DFT results

| formula | space group | system | theory | remark | result |
|---|---|---|---|---|---|
| gaseous LiF | - | name: lithium fluoride | binary-encounter-Bethe (BEB) theory on Hartree-Fock orbitals with an ωB97M-V threshold | not checked against measurements | electron-impact ionisation rate coefficient for Maxwellian electrons at kT = 2 eV 5.4e-17 m³/s; electron-impact ionisation rate coefficient for Maxwellian electrons at kT = 3 eV 5.2e-16 m³/s; electron-impact ionisation rate coefficient for Maxwellian electrons at kT = 5 eV 3.6e-15 m³/s; electron-impact ionisation rate coefficient for Maxwellian electrons at kT = 10 eV 1.9e-14 m³/s |
| monoclinic (P21/c) ZrO2 | - | clamped to the polar phase's (101) plane at +1% biaxial strain, in its own lowest orientation | r2SCAN+rVV10 | - | effective coordination number (ECN) of Zr 6.5; average bond distance of Zr to its bonded neighbors 2.141 Å; effective coordination number (ECN) of O 3.3; average bond distance of O to its bonded neighbors 2.138 Å |
| rhombohedral ZnInGaO4 | R3m | Fe interstitial (Fe_i) | r2SCAN with HSE06 band edges | a lower state may be missing; the guest may have taken a host atom's site; an unsure finite-size correction; such peaks were too low in GaN | PL peak position for radiative hole capture by the +2 charge state 0.71 eV |
| β-YAl3 | R-3m | r2SCAN structure | HSE06 + Boltzmann transport with a constant mean free path | not checked against measurements | transverse ordinary magnetoresistance Δρ/ρ0 (three-axis mean, B × mean free path = 100 T·nm) 2.7 %; transverse ordinary magnetoresistance Δρ/ρ0 (three-axis mean, B × mean free path = 1000 T·nm) 66 %; longitudinal Lorentz-force magnetoresistance Δρ/ρ0 (three-axis mean, B × mean free path = 100 T nm) 1.5 %; longitudinal Lorentz-force magnetoresistance Δρ/ρ0 (three-axis mean, B × mean free path = 1000 T nm) 36 % |
| monoclinic HfO2 | P21/c | Ru substituting for Hf (Ru_Hf), charge 0, spin 1, about C1 symmetry, nucleus: O with 1 Ru at 1.95 Å and 2 Hf at 2.07 to 2.09 Å, 1.95 Å from the atom with the most spin | DD-PBE0 on HSE06 geometries | - | isotropic part of the ¹⁷O hyperfine tensor -2.06 MHz; oxygen-17 anisotropic hyperfine constant b, defined by A∥ = a + 2b -4.74 MHz; ¹⁷O quadrupole coupling constant -4.84 MHz; spin density integrated over the atom's Voronoi cell 0.038 electrons |
| bare tungsten(110) | - | reaction Ru(tmm)(CO)3 → C7H5O3Ru* + H* (by C-H scission; Ru(tmm)(CO)3 = tricarbonyl(trimethylenemethane)ruthenium) at a full inhibitor layer of ethanol (bound by EtOH → C2H5O* + ½ H2; 6.7 per nm²), 1.48 nm² cell | optB88-vdW//r2SCAN+rVV10 | not checked against measurements; the inhibitors move aside, over an unknown barrier; the top may be a constrained point on the way into the layer | apparent barrier (transition state vs. separated reactants) 3.45 eV; transition-state destabilization by the inhibitor (positive if raised), inhibited minus uninhibited surface at their respective best sites 8.03 eV |
| borophosphosilicate glass with three B and two P to 14 Si (modelled as Si28B6P4O75) | - | one Xe atom, at one cell's lowest site, centred 2.95 Å from the nearest atom of the undisturbed glass, closest contact Xe to O 3.20 Å | r2SCAN+rVV10 | not checked against measurements; the glass is a bond-switching model | E(host + dissolved gas) − E(host) − E(free gas) -0.13 eV; zero-point correction to the dissolution energy 0.01 eV |
| Zr-substituted wurtzite GaN (cation-site fraction 6.25%) with compensating cation vacancies (cation-site fraction 2.08%) | - | stress-free, one quasi-random Ga44Zr3N48 cell | r2SCAN+rVV10 | not checked against measurements | k_t² 2.4 % |
| am-Ga2O3 | - | O atom (bonded to 3 Ga; 3.17 Å from the defect) at an O vacancy holding one H (charge -1; as H on metal; the missing O was bonded to 3 Ga; nearest metals Ga at 1.7 Å, Ga at 1.9 Å, Ga at 2.3 Å, Ga at 3.4 Å and Ga at 3.6 Å) | LAK on r2SCAN geometries | such values missed their lab check; a learned potential made the glass; metals trap two of the electrons, and in HSE06 such forms are almost never as stable as charge +1 | oxygen-17 quadrupolar coupling C_Q 5.14 MHz |
| the reaction CH2CCHCH* + O* → CHCHCCH* + OH* on Ru(10-15) | - | - | optB88-vdW//rev-vdW-DF2 | the same calculation in rev-vdW-DF2 missed its lab check | barrier height from the separately adsorbed reactants 1.39 eV |
| an isolated pair of neutral Y and La atoms | - | lowest electronic state found, spin-unrestricted | scalar-relativistic r2SCAN | - | N↑ − N↓ at 2.4 Å separation 0.00 |
| gaseous NiPr | - | name: isopropylnitrene | ωB97M-V//ωB97X-D3(BJ) | not checked against measurements | first vertical ionization energy 10.21 eV; adiabatic ionisation energy to the rearranged cation 6.38 eV; vertical electron affinity 0.07 eV; anion VDE 0.29 eV |
| In-substituted wurtzite GaN (25% cation-site substitution) | - | stress-free, one quasi-random Ga36In12N48 cell | r2SCAN+rVV10 | not checked against measurements | lattice parameter a 3.266 Å; cell parameter c 5.302 Å |
| bare copper(111) | - | thiophene adsorbed, 0.88 nm² cell | RPBE//r2SCAN+rVV10 | not checked against measurements | energy of molecular adsorption, with negative values meaning bound 0.52 eV |
| monoclinic Hf0.5Zr0.5O2, space group P21/c, doped with yttrium (6.25% of cation sites) and containing 1.56% compensating oxygen vacancies | - | clamped to the polar phase's (111) plane at +3% biaxial strain, in its own lowest orientation, one quasi-random Hf15Zr15Y2O63 cell | r2SCAN+rVV10 | - | effective coordination number (ECN) of Y 6.8; average bond distance of Y to its bonded neighbors 2.269 Å; effective coordination number (ECN) of Hf 6.6; average bond distance of Hf to its bonded neighbors 2.124 Å; effective coordination number (ECN) of Zr 6.6; average bond distance of Zr to its bonded neighbors 2.139 Å |
| zinc-blende Si0.5Ge0.5 | - | Ge-site vacancy (V_Ge), an ordered alloy, charge -1, spin 1/2, about Cs symmetry, nucleus: Si with 4 Ge at 2.40 Å, 4.1 Å from the atom with the most spin, mean of 2 alike | PBEsol on HSE06 geometries | a lower, rearranged state exists; the state is in doubt; the ground state is unsure | spin density integrated over the atom's Voronoi cell 0.020 electrons |
| amorphous 5:1:6 indium-gallium-zinc oxide | - | Zn atom (bonded to 5 O; to 4 O without the defect; 2.61 Å from the defect) at interstitial H (charge +1; as a hydroxyl; nearest metals Zn at 2.6 Å, Ga at 2.7 Å, Zn at 2.8 Å, Zn at 2.8 Å and In at 2.9 Å) | DFT (r2SCAN) | such values missed their lab check; a learned potential made the glass | electric quadrupole interaction constant C_Q(⁶⁷Zn) -26.7 MHz; η (EFG) 0.42 |
| reaction HCl* → Cl* + H* on Al/Ni-terminated NiAl(110) precovered with 8.5 O per nm² | - | 0.94 nm² cell | r2SCAN+rVV10//rev-vdW-DF2 | the same calculation in rev-vdW-DF2 missed its lab check on clean surfaces' barriers; the surface itself rearranges; the layer rearranges into a higher form than its reference, and a lower one may exist; the barrier may be too high, as the path starts above the reactants' lowest state | reverse activation barrier from the separately adsorbed products 1.36 eV |
| peroxide-type STH defect (q = +2) in a-InGaZnO (In/Ga/Zn = 10/1/1) | - | on atoms within a few Å of an O site at the top of the valence band, originally bonded to Ga at 1.90 Å, Zn at 2.07 Å, In at 2.20 Å, In at 2.27 Å | DFT (r2SCAN) | a learned potential made the glass; not checked against measurements, and a related check on crystals missed; a single hole may be bound too weakly; one site in one model | effective two-electron correlation energy (U_eff) -0.10 eV |
| substitutional N impurity at a lattice site 2.5 Å beneath the (111) surface of Mo | - | N relaxes off the site | BEEF-vdW on rescaled rev-vdW-DF2 geometries | the same calculation in rev-vdW-DF2 missed its lab check on pure metals; metastable, as a structure with a displaced host atom lies lower | substitution energy E_sub with NH3 gas minus 3/2 H2 as the N reservoir and solid Mo as the Mo reservoir 2.45 eV; segregation energy E_seg with respect to the same type of site at a depth of 5.2 Å (negative if this site is favoured) -0.26 eV |
| antipolar orthorhombic (Pbca) HfO2 with Y on 6.25% of the cation sites and compensating vacancies on 1.56% of the O sites, with the dopants filling adjacent cation planes in turn, normal to the polar phase's b axis | - | stress-free, Hf30Y2O63 cell | DFT (PBEsol) | not checked against measurements | energy referenced to the polar Pca21 structure -14.0 meV per formula unit |
| hydroxylated (101) face of α-cristobalite SiO2 with 4.9 OH nm⁻² present as single silanols | - | band of the antisymmetric C-H stretch of CH3 bonded to Si (4 modes per cell) at the reacting site after the step O-H* + SiMe3Cl → O-SiMe2Cl* + CH4, 1.6 nm² cell | r2SCAN+rVV10 | such values missed their lab check in r2SCAN+rVV10; the product may have lower forms | ν̃_harm of the band's lowest-wavenumber component 3096 cm^-1; highest harmonic frequency in the band 3120 cm^-1 |
| β-Si3N4(0001) with 6.0 NH2 and 6.0 NH per nm² | - | N atom (in F4H2MoN; bonded to 2 H and Mo) of the adsorbed product of the step N-MoF5* + NH3 → N-MoF4(NH2)* + HF (earlier: MoF6 binds at N-H and loses F as HF), coverage 0.67 per nm² | HSE06 ΔSCF on r2SCAN+rVV10 geometries | its lab check passed, but had no case like this; the product may have lower forms; less sure, as electrons probably drifted into a level that the hole pulls down | binding energy Eb of the nitrogen 1s level with respect to the vacuum level of the surface without adsorbates (calibrated to one measured line) 402.00 eV; N 1s chemical shift referenced to the substrate's own N 1s line 1.56 eV |
| hexagonal V2AlC | P63/mmc | H_i diffusion, at the highest saddle for diffusion within the (001) plane, H next to 1 Al and 2 V | DFT (r2SCAN) | - | d_min(H-Al) 1.65 Å; d_min(H-V) 1.71 Å; d(H–nearest ideal Al site) 1.46 Å; H jump distance 1.71 Å |
| gas-phase reaction ZnH(OSiMe3) → Zn + SiMe3(OH) | - | - | transition-state theory on r2SCAN-D4//PBE0-D3(BJ) | not checked against measurements | log10 of the high-pressure-limit unimolecular rate constant k∞ in s⁻¹ at 200 °C -16.2; log10 of the high-pressure-limit unimolecular rate constant k∞ in s⁻¹ at 300 °C -11.0; log10 of the high-pressure-limit unimolecular rate constant k∞ in s⁻¹ at 400 °C -7.3 |
| alpha-Al2O3 | - | Ru interstitial (Ru_i), net spin 2 μB at charge 0 and 1 μB at charge -1 | hybrid DFT (HSE06) | the spin is unsure; a lower electronic state was found; one charge is never the lowest (negative U); one vibration describes it poorly; from an extrapolated curve; such barriers missed their lab check, and real ones can be far lower | height of the crossing point above the initial-state minimum in the configuration coordinate diagram, electron capture at q = 0 0.66 eV; Marcus-theory energy barrier to electron capture, initial charge 0 0.18 eV; Marcus hole-capture barrier, q = -1 1.25 eV |
| zinc-blende GaAs | F-43m | Y substituting for Ga (Y_Ga), neutral, 1e20 defects/cm³ | r2SCAN + T-matrix and Boltzmann transport | this method missed its lab check | κph at 300 K for a 20 nm phonon-boundary scattering length 5.55 W m-1 K-1; κph at 300 K for a 100 nm phonon-boundary scattering length 10.2 W m-1 K-1; κph at 300 K for a 1000 nm phonon-boundary scattering length 15.6 W m-1 K-1 |
| bixbyite In2O3 | Ia-3 | As interstitial (As_i) | DD-RSH-CAM + a hydrogenic model with r2SCAN's band mass | a lower state may be missing; the host's gap may be too wide; this method missed its lab check | triple donor level (+3/+2) above Ev 3.45 eV; triple donor level (+3/+2) below Ec 0.23 eV; double donor level (+2/+1) above Ev 3.58 eV; double donor level (+2/+1) below Ec 0.10 eV; donor level (+1/0) above Ev 3.65 eV; donor level (+1/0) below Ec 0.03 eV |
| amorphous In-Ga oxide (In:Ga = 1:2) | - | O atom (bonded to 1 In and 3 Ga; 3.77 Å from the defect) at interstitial H (charge +1; as a hydroxyl; nearest metals Ga at 2.4 Å, Ga at 2.5 Å, In at 2.6 Å, In at 2.9 Å and In at 3.1 Å) | HSE06 on r2SCAN geometries | such values missed their lab check; a learned potential made the glass | oxygen-17 quadrupolar coupling C_Q -2.13 MHz |
| amorphous Ga-Zn mixed oxide with a molar Ga-to-Zn ratio of 1:1 | - | O atom (bonded to 1 Ga and 2 Zn; 3.45 Å from the defect) at an O vacancy holding one H (charge +1; as H on metal; the missing O was bonded to 2 Ga and 2 Zn; nearest metals Ga at 1.8 Å, Zn at 2.0 Å, Ga at 2.5 Å, Zn at 2.7 Å and Zn at 2.9 Å) | DFT (r2SCAN) | not checked against measurements; a learned potential made the glass; without the cell's charged background, about 0.2 eV higher per unit of positive charge; with the core hole its sign may differ | initial-state O 1s core-level shift (CLS) from the mean O binding energy in the defect-free film -0.32 eV; initial-state ΔBE(O 1s) vs. the same atom without the defect -0.16 eV |
| Ga in place of one Nb atom 2.2 Å below the Nb(110) surface | - | - | BEEF-vdW on rescaled rev-vdW-DF2 geometries | the same calculation in rev-vdW-DF2 missed its lab check on pure metals | substitution energy E_sub with GaH3 gas minus 3/2 H2 as the Ga reservoir and solid Nb as the Nb reservoir -1.66 eV; segregation energy E_seg with respect to the same type of site at a depth of 4.6 Å (negative if this site is favoured) 0.36 eV |
| gas-phase reaction SiH3(CH2tBu) → SiH2 + neopentane | - | - | ωB97M(2)//PBE0-D3(BJ) | - | ΔrH(298 K) 217.2 kJ mol⁻¹ |